Formula  Space group  Case  Theory  Remark  Result
clean (111) surface of gold  -  band of the rock of CH3 bonded to N (mixed with the antisymmetric N-C stretch of CH3 bonded to N; the 4th highest in wavenumber of 4 such; one mode per cell) at the reacting site after the step SiMe3(NMe2) → SiMe3* + NMe2*, 1.2 nm² per periodic cell  r²SCAN+rVV10  the real surface's full reconstruction is left out; the product may have lower forms  assigned motion's contribution to the vibrational band 52 %
Au_3 cluster on β-Si₃N₄(101̄0) with 4.5 NH₂ and 4.5 NH groups per nm²  -  lowest total energy among the structures sampled, no cluster-surface reaction  rev-vdW-DF2  the same calculation in r2SCAN+rVV10 missed its lab check; may include a change of the surface itself  average adatom–adatom binding energy per atom of the cluster, isolated-adatom reference (positive = attractive) 1.10 eV; adatom detachment energy (one atom, final state an isolated adatom) 0.72 eV; E/atom above the bulk metal 1.11 eV; binding energy per atom relative to free atoms (positive = bound) 2.26 eV
otherwise H-terminated Ge(110)  -  reaction F* + H* → HF(g) (recombinative desorption) at two top atoms that face each other across a trough (Ge-F and Sn-H), in-plane supercell area 1.36 nm²  transition-state theory on r²SCAN+rVV10  this method missed its lab check on barriers; the products lie above the transition state  log10 k (k in s⁻¹) at 300 °C 2.8; log10 k (k in s⁻¹) at 400 °C 4.3; log10 k (k in s⁻¹) at 500 °C 5.4
dissociation of adsorbed Ru(CO)₅ into adsorbed Ru(CO)₄ and CO on Al-terminated RuAl(100) with 22.3 preadsorbed Ru atoms per nm²  -  slab cell with a surface area of 1.61 nm²  optB88-vdW//rev-vdW-DF2  the same calculation in rev-vdW-DF2 missed its lab check on clean surfaces' barriers; the program warned about an electronic state; an adsorbed state may be short-lived; it may split as it lands; the search may have missed a lower arrangement of the layer; no saddle was found on the path  energy of the highest point on the proposed path relative to the adsorbed reactant 0.12 eV
second intermediate in the aqueous cleavage of the Zn-O bond of Zn(OH)(H2O)2-OIn(OH)2(H2O) (a cluster model of an oxide of In, Ga, Zn or Sn, such as IGZO or ITO) by H2O2 (keeping its O-O bond)  -  3 further explicit waters, etchant at 1 mol/L, a path on which the metal first binds the new group; at this point: with the bond whole and a new group other than water on the metal  ωB97M-V/SMD//B3LYP-D4  -  Wiberg bond index of the Zn–O bond to the leaving group 0.16; IAO partial charge of the central Zn 1.55 e; IAO atomic charge on the departing O atom -1.03 e
Al₃O₃N (amorphous)  -  reaction Al-N + H2 → Al-H + H-N of one molecule with one Al-N bond, local geometry of one 1.92 Å bond selected for an energetically low transition state: target Al linked to 1 O and 3 N, outgoing N to 4 Al with back bonds at 101°, 106° and 133° to the reacting bond  PBE0-D3(BJ) on r²SCAN+rVV10 geometries  barely checked against measurements; a learned potential made the glass; other bonds change too; probably about 0.2 eV too low, to judge by coupled cluster on molecules; the search is unsure in glasses with a metal  ETS (vs. free gas + empty glass) 1.35 eV; energy barrier relative to the most stable pre-reaction complex at the bond 0.80 eV
F-43m AlSb containing 2.7×10²⁰ cm⁻³ of Ge_Sb defects (1.56% of Sb sites)  -  neutral dopants in a periodic supercell, lattice constants fixed at the undoped r2SCAN+rVV10 values, without SOC  TASK on r²SCAN geometries  not checked against measurements  number of delocalised holes introduced per dopant 1
the reaction Ir(MeCp)(chd)* → Ir(MeCp)* + chd* on Ir(211) precovered with 7.7 O per nm²  -  1.82 nm² cell, chd: 1,3-cyclohexadiene  r²SCAN+rVV10//rev-vdW-DF2  the same calculation in rev-vdW-DF2 missed its lab check on clean surfaces' barriers; the barrier may be far too high, as the path may not begin at the reactant's lowest pose; DFT didn't follow the whole path; it binds differently on the clean surface; the clean surface's value is doubtful  transition-state destabilisation relative to the clean surface, both energies referenced to the gas (positive = less stable) 3.32 eV
amorphous InGaZnO_x (In/Ga/Zn molar ratio 5/1/6)  -  In atom (with a share of the trapped electrons; neighbours O at 2.09, 2.10 and 2.17 Å; nearest metal Zn at 2.82 Å; 4.02 Å from the defect) at interstitial H (charge -1; as a hydroxyl; nearest metals Zn at 2.2 Å, Zn at 2.4 Å, In at 2.5 Å, Zn at 2.7 Å and In at 2.7 Å)  r²SCAN  a learned potential made the glass; it may ionize in a larger cell; metals trap two of the electrons, and in HSE06 such forms are almost never as stable as charge +1  ns(defect) − ns(no defect) within the same atom's sphere 0.21
zinc blende GaAs  F4̄3m, cubic  O–Si complex (O_As–Si_Ga), charge -1, spin 1/2, about Cs symmetry, nucleus: O with 1 Si at 1.60 Å and 1 Ga at 1.95 Å, part of the defect, 2.95 Å from the atom with the most spin  DD-PBE0 on HSE06 geometries  this charge is never the stable one  ¹⁷O CQ -6.07 MHz; spin density integrated over the atom's Voronoi cell 0.026 electrons
the gas-phase protolysis IrCl(CO)3 + (CH3)2NNH2 → Ir(CH3N(CH3)NH)(CO)3 + HCl  -  -  collision-limit rate theory on ωB97M-V//ωB97X-D3(BJ)  this method missed its lab check on rates; no saddle was found, and the real rate may be far lower  log10 of an upper bound on the high-pressure-limit rate coefficient in cm³ molecule⁻¹ s⁻¹ at 100 °C -21.9; log10 of an upper bound on the high-pressure-limit rate coefficient in cm³ molecule⁻¹ s⁻¹ at 200 °C -19.6; log10 of an upper bound on the high-pressure-limit rate coefficient in cm³ molecule⁻¹ s⁻¹ at 300 °C -18.1; log10 of an upper bound on the high-pressure-limit rate coefficient in cm³ molecule⁻¹ s⁻¹ at 400 °C -17.0
monoclinic ZrO₂  P2₁/c, monoclinic  Nb–vacancy complex (Nb_Zr–V_O), most stable geometry for each charge state  HSE06  not checked against measurements  change in defect formation energy at -1.5% volumetric strain under hydrostatic deformation, charge state +1, Fermi level at the VBM -107 meV; change in defect formation energy at +1.5% volumetric strain under hydrostatic deformation, charge state +1, Fermi level at the VBM 92 meV; strain-induced shift in formation energy under -2% in-plane biaxial strain on (001), q = +1, EF = E_VBM -290 meV; strain-induced shift in formation energy under +2% in-plane biaxial strain on (001), q = +1, EF = E_VBM 150 meV; change in defect formation energy at -1% strain under uniaxial stress along [100], charge state +1, Fermi level at the VBM -56 meV; change in defect formation energy at +1% strain under uniaxial stress along [100], charge state +1, Fermi level at the VBM 54 meV